First-principles data

1. orthorhombic Ca2MgAs2 [Cmc2_1], Nd-for-Ca substitution (Nd_Ca), Wyckoff position 4a at (0, 0.2, 0.34), chemical potentials most favourable to the defect: r²SCAN+rVV10 with HSE06 band edges formation energy (E_F = E_g/2) 0.28 eV